Simulation summary

formula & symmetry & case & functional & result \\
\hline
Ga4AlAs5 & Cm & (010) surface, 6.0 Å film & PBEsol & surface formation energy 0.76 J m-2 \\
Hf$_{2}$Mo$_{2}$C$_{3}$Si & No. 156 & - & LDA & density of states N(E) averaged over approximately E$_{F}$ ± 0.4 eV 0.435 states/eV per atom \\